We ran MACE-MPA-0 (machine-learned potential) on a Li atom occupying a Zn lattice site (next to 3 Pd) in Ba₄PdCuZn₂ [P6̄m2] (1 in 8) and found that its substitutional energy is 0.44 eV.
We ran DFT-PBEsol on the (101̄0) facet of Fe₃Pt [P6₃/mmc] (11.2 Å film) and found that its D(E) averaged from about 0.2 eV below to about 0.2 eV above EF is 1.078 states/eV per atom, its spin polarization around the Fermi energy is -44.89 % and its max. atomic spin moment ms is 2.910 Bohr magnetons.
We ran HISS+SOC on the (010) facet of cesium tribromide [Pnma] (13.1 Å film) and found that its electron affinity (EA) is 3.48 eV.
We ran DFT-PBEsol on a neutral Sb vacancy in Ti4N2PSb [P-6m2] (32-atom cell, from the pure elements) and found that its energy of formation is 1.03 eV.
When a 2D form of Ta₂W₃S₁₀ [Cm] (1 layer) is calculated with rVV10, the D(E) averaged from about 0.2 eV below to about 0.2 eV above EF is 0.351 states/eV per atom.
When Ti4VAl2C3 [R3m] is calculated with DFT-HSE06, the D(E) averaged from about 0.4 eV below to about 0.4 eV above EF is 0.297 states/eV per atom.
When the (100) facet of SrZn₃ [Pmmn] (4.3 Å film) is calculated with r2SCAN+SOC, the WF is 3.25 eV.
When Ta₃VIr₂Co₄ [Amm2] is calculated with DFT (LDA) (remark: doubtful: it includes the strain energy of another functional's geometry), the mixing enthalpy with respect to P4/mbm Ta₂IrCo₂ and P4/mbm V₂IrCo₂ is 15.01 meV per atom.
When a neutral B monovacancy (site 1 of 3) in Al₂B₅N₇ [Cm] (42-atom cell) is calculated with DFT-HSE06 (remark: doubtful), the calculated widest gap in the density of states around EF is 1.757 eV.
We ran DFT-PBEsol on the (010) surface of TaV4Ga3 [Immm] (10.3 Å film) and found that its WF is 4.99 eV.
When Mg substituting for In in Yb2Pd2In [P4/mbm] (1 in 6) is calculated with DFT-r2SCAN (remark: doubtful), the substitutional energy is 0.54 eV.
When a Hg atom occupying an Al lattice site (next to 6 Al, 3 Ta and 3 Ti) in Ti₃Ta₂Al₂C₃ [R3m] (1 in 8) is calculated with r2SCAN+SOC, the D(E) averaged from about 0.4 eV below to about 0.4 eV above EF is 0.337 states/eV per atom.
We ran DFT-HSE06 on the (001) surface of FeCo2 [C2/m] (11.9 Å film) (remark: doubtful: it includes the strain energy of another functional's geometry) and found that its surface formation energy is 2.67 J m⁻².
We ran DFT-PBEsol on a neutral O monovacancy in hexagonal LaH₃O₃ [P6₃/m] (28-atom cell, from the pure elements) and found that its energy of formation is 3.98 eV.
We ran DFT-r2SCAN on Zr₂Pd₉Cu [P4/mmm] and found that its a-axis length is 3.977 Å and its unit-cell parameter c is 11.72 Å.
When Hf substituting for Zr (site 2 of 3) in Zr3Ti3NbN7 [R3m] (11.1% Hf) is calculated with r2SCAN+SOC, the D(E) averaged from about 0.4 eV below to about 0.4 eV above EF is 0.383 states/eV per atom.
When an Ag atom occupying a Pd lattice site in LaYPd₂ [P4/mmm] (1 in 16) is calculated with DFT-HSE06 (remark: doubtful: it includes the strain energy of another functional's geometry), the substitutional energy is 1.34 eV.
When Ti₂TaNbO₈ [Immm] is calculated with DFT-PBEsol (remark: doubtful), the VRH shear modulus G is 93.95 GPa, the Hill-averaged Young's modulus is 247.9 GPa, the Hill-averaged Poisson ratio is 0.320, the speed of sound (longitudinal, polycrystalline) is 7.537 km s⁻¹, the vt (polycrystal) is 3.881 km s⁻¹ and the Debye temperature from elastic constants is 581.1 K.
We ran rVV10 on a neutral S interstitial in ZrSn₄S₇Se₃ [P3m1] (45-atom cell) and found that its calculated widest gap in the density of states around EF is 0.552 eV and its calculated HOMO-LUMO energy gap ΔEHL is 0.552 eV.
We ran DFT-HSE06 on a Pt atom occupying an Ir lattice site in La₂Ir₃Ga [R3̄m] (1 in 12) and found that its substitutional energy is -0.67 eV.
When the (110) facet of Sc₄AgZn [P4/mmm] (9.2 Å film) is calculated with BLYP, the WF is 2.90 eV.
We ran PET-OMAD-S (machine-learned potential) on an As atom occupying a Se lattice site (next to 2 Ge and 1 Sn) in a sheet of ordered Sn₀.₅Ge₀.₅Se (1 in 16) and found that its substitutional energy is 0.89 eV.
We ran PET-MAD-S 1.6 (machine-learned potential) on Y₃CuAl₅ [P6̄2m] (remark: without LO-TO splitting) and found that its highest Γ-point phonon frequency is 301 1/cm.
When a neutral Ta-on-Ti antisite in TiTaMo₄ [Cmmm] (36-atom cell) is calculated with DFT-r2SCAN, the D(E) averaged from about 0.4 eV below to about 0.4 eV above EF is 0.577 states/eV per atom.
When the (010) facet of Pd₂Se₃ [Pbcn] (13.0 Å film) is calculated with PET-OMAD-S (machine-learned potential), the surface formation energy is 0.67 J m⁻².
We ran DFT-PBEsol on a Sb atom occupying a Si lattice site in Y₃Ag₃Si₂Ge [P31m] (1 in 6) and found that its substitutional energy is -0.07 eV.
When the (010) facet of Y₃Si [Pnma] (4.5 Å film) is calculated with HSE12s, the D(E) averaged from about 0.2 eV below to about 0.2 eV above EF is 1.242 states/eV per atom.
When a (101) thin film of Hf₃Si₂ (about 8 Å thick) is calculated with DFT-PBEsol, the D(E) averaged from about 0.2 eV below to about 0.2 eV above EF is 0.810 states/eV per atom.
We ran DFT-HSE06 on the (100) facet of BaRuZnP [P4/nmm] (5.9 Å film) and found that its D(E) averaged from about 0.2 eV below to about 0.2 eV above EF is 0.495 states/eV per atom.
When a neutral Pd vacancy in PdAl5 [I4/mcm] (48-atom cell) is calculated with AM05, the D(E) averaged from about 0.4 eV below to about 0.4 eV above EF is 0.304 states/eV per atom.
We ran DFT (LDA) on InAl₃PAs₃ [P3m1] and found that its calculated widest gap in the density of states around EF is 0.969 eV and its calculated HOMO-LUMO energy gap ΔEHL is 0.969 eV.
We ran DFT (LDA) on a 2D form of ZrSeTe [C2/m] (2 layers) and found that its WF is 5.29 eV.